DFT results

| compound | space group | system | functional | remark | magnetic moment per atom [μB/atom] |
|---|---|---|---|---|---|
| NiPtRhFe | Pmmm | - | LDA+SOC | - | 1.1 |
| MoNiO4 | Cmcm | spins up-up-down-down | Hartree-Fock | - | 0.0 |
| Fe2CaSrO4 | I4/mmm | - | DFT (PBEsol) | - | 0.7 |
| Zn3FeO4 | Amm2 | spins up-up-down | DFT (PBEsol) | - | 0.2 |
| NiTa2F12 | P-1 | - | DFT (PBEsol) | - | 0.1 |
| SnZn2Ni4Fe | P4/mmm | - | r2SCAN meta-GGA | not the ground state | 0.6 |
| PuAsTe | P4/nmm | - | DFT-LDA | - | 1.6 |
| CrPt2Cd | P4/mmm | - | DFT (PBEsol) | - | 0.0 |
| Al3Cr4 | I4/mmm | -1.6% biaxial strain in the (001) plane | TASK | doubtful | 0.2 |
| FeCr2 | Cmcm | - | AM05 | - | 0.6 |
| BiVCl6 | R-3 | -2% uniaxial strain along [0001] | HSEsol | - | 0.2 |
| Mn2OsSi | F-43m | on the lattice of Mn2FeSi | PBEsol+SOC | - | 0.5 |
| Mn2Co4AlSi | R-3m | - | r2SCAN meta-GGA | - | 1.1 |
| Pb4MnSe2Te3 | I4mm | - | TPSSh | not the ground state | 0.5 |
| LaCmBr3Cl3 | P-6 | -3% uniaxial strain along [11-20] | MVS | - | 0.9 |
| VHfBr6 | P-31m | spins up-up-down | TASK | - | 0.1 |